When Ni3GeS4 (Amm2) is calculated with HSE, the calculated E_gap is 0.0 eV.

We ran EV93 on CuCo₅Ge₃ (#193) and found that its calculated E_gap is 0.0 eV.

When chalcopyrite CuBSe₂ is calculated with DD-RSH-CAM, the calculated E_gap is 2.6 eV.

When Cs₄Pb₄I₃Cl₉ (#6) (biaxially strained by +2% in the (100) plane) is calculated with HSE, the calculated E_gap is 3.4 eV.

When Ba₄Mg₃Zn (#123) is calculated with HSE, the calculated E_gap is 0.0 eV.

When Ti₅Ir (#12) is calculated with HSE, the calculated E_gap is 0.0 eV.

When SiO₂ (#12) is calculated with r2SCAN+rVV10, the calculated E_gap is 6.2 eV. In experiments on SiO2 (phase not stated), the band gap is 9.0 eV (indirect).

We ran PBEsol+SOC on UAsSb (#129) and found that its calculated E_gap is 0.0 eV.